{"formula": "monoclinic CoPdAu2Sn4 intermetallic", "sg": "No. 12", "case": "(010) face, 6.2 Å film", "xc": "hybrid DFT (HSE06)", "calculated band gap [eV]": 0.0}
{"formula": "orthorhombic NbWMo2 intermetallic", "sg": "No. 71", "case": "(100) face, 6.3 Å film", "xc": "hybrid DFT (HSE06)", "calculated band gap [eV]": 0.0}
{"formula": "monoclinic calcium zinc arsenide (CaZnAs)", "sg": "No. 12", "case": "(010) face, 8.4 Å film", "xc": "hybrid DFT (HSE06)", "calculated band gap [eV]": 1.0}
{"formula": "monoclinic rhodium cobalt selenide (Rh2CoSe6)", "sg": "No. 12", "xc": "hybrid DFT (HSE06)", "calculated band gap [eV]": 0.0}
{"formula": "trigonal sodium thorium phosphide (Na2ThP2)", "sg": "No. 164", "case": "(10-11) face, 10.1 Å film", "xc": "hybrid DFT (HSE06)", "calculated band gap [eV]": 1.9}
{"formula": "rhombohedral platinum telluride (Pt3Te8)", "sg": "No. 148", "case": "(0001) face, 7.2 Å film", "xc": "HISS", "calculated band gap [eV]": 0.0}
{"formula": "In2Ga3As3Sb2", "sg": "Imm2", "case": "(100) surface, 6.3 Å film", "xc": "hybrid DFT (HSE06)", "calculated band gap [eV]": 0.8}
{"formula": "monoclinic lanthanum yttrium indium sulfide (La2YIn3S6)", "sg": "No. 12", "xc": "hybrid DFT (HSE06)", "calculated band gap [eV]": 2.0}
{"formula": "Pt4AgCu5 intermetallic", "case": "(101) surface slab, about 8 Å thick ({501} on the underlying tetragonal axes), with Ni for the outermost Cu", "xc": "hybrid DFT (HSE06)", "calculated band gap [eV]": 0.0}
{"formula": "orthorhombic rubidium potassium zinc germanide (RbKZnGe)", "sg": "No. 38", "xc": "GW (G0W0@r²SCAN)", "calculated band gap [eV]": 1.0}
{"formula": "rhombohedral MgNi2In4 intermetallic", "sg": "No. 166", "xc": "PBEsol+DMFT", "calculated band gap [eV]": 0.0}
{"formula": "orthorhombic PuZnGa intermetallic", "sg": "No. 74", "xc": "hybrid DFT (HSE06)", "calculated band gap [eV]": 0.0}